{"compound": "O dangling bond (backed by one Si) near the interface of amorphous SiO2 on monolayer MoS2", "system": "1.1 Å from interface 1 on the amorphous SiO2 side", "method": "HSE06+D3(BJ)", "remark": "one site in one model; a metastable level; includes a wider rearrangement of the stack; the defect moves or rebonds away from this site; this method missed its lab check", "Et − EV (+1/0, ML MoS2) [eV]": 0.53}